First-principles data

We ran PBE on a neutral arsenic vacancy defect in InAlPAs in R3m (28-atom cell) and found that its mean outward displacement of first-shell atoms from the defect site is -0.244 Å and its maximum host-atom displacement Δr$_{max}$ is 0.522 Å.
When a neutral selenium vacancy defect in Hf$_{2}$S$_{3}$Se in P3m1 (24-atom cell) is calculated with r²SCAN+D3(BJ), the mean outward displacement of first-shell atoms from the defect site is -0.003 Å and the maximum host-atom displacement Δr$_{max}$ is 0.032 Å.
We ran PBEsol on a neutral chlorine vacancy defect (site 3 of 4) in Cs$_{2}$SbCl$_{6}$ in I4$_{1}$/amd (36-atom cell) and found that its mean outward displacement of first-shell atoms from the defect site is -0.189 Å and its maximum host-atom displacement Δr$_{max}$ is 0.315 Å.
When a neutral Se vacancy in Ga4SeS3 in Imm2 (32-atom cell) is calculated with PBE+D3(BJ), the mean outward displacement of first-shell atoms from the defect site is -0.131 Å and the maximum host-atom displacement Δr$_{max}$ is 0.415 Å.
When a neutral hafnium-on-titanium antisite defect in HfZrTi$_{2}$O$_{8}$ in C222 (36-atom cell) is calculated with PBEsol, the mean outward displacement of first-shell atoms from the defect site is 0.085 Å and the maximum host-atom displacement Δr$_{max}$ is 0.123 Å.
We ran LDA on a neutral Cu vacancy defect in magnesium copper oxide MgCuO2 in I41/amd, tetragonal (supercell of 32 atoms) and found that its mean outward displacement of first-shell atoms from the defect site is 0.163 Å and its maximum host-atom displacement Δr$_{max}$ is 0.183 Å.
When a neutral aluminum vacancy defect (site 1 of 4) in InAl$_{4}$Sb$_{5}$ in Cm (30-atom cell) is calculated with PBEsol, the mean outward displacement of first-shell atoms from the defect site is -0.321 Å and the maximum host-atom displacement Δr$_{max}$ is 0.358 Å.
We ran PBE on a neutral selenium vacancy defect (site 4 of 4) in Cd$_{5}$Se$_{4}$Te in Cm (30-atom cell) and found that its mean outward displacement of first-shell atoms from the defect site is -0.275 Å and its maximum host-atom displacement Δr$_{max}$ is 0.907 Å.